According to DD-RSH-CAM, PbH3Cl (space group Cmc21) has a calculated smallest direct gap of 6.484 eV.
According to DD-r2SCANH, Pb3SeO6 (space group R-3) has a calculated smallest direct gap of 3.492 eV.
At the HSE06 level, LuScTa2N4O2 (space group Fmm2) shows a calculated smallest direct gap of 2.212 eV, a directionally averaged hole effective mass (harmonic mean) of 0.427 m_e and a median energy of optical excitations of 5.852 eV.
According to HSE06, AlMg2SbN4 (space group Pmn21) (-1.5% uniaxial strain along [001]) has a calculated smallest direct gap of 3.122 eV, a directionally averaged hole effective mass (harmonic mean) of 0.654 m_e, an E_strain of 1.914 meV atom⁻¹ and a uniaxial tensile stress (negative in compression) of -3.123 GPa.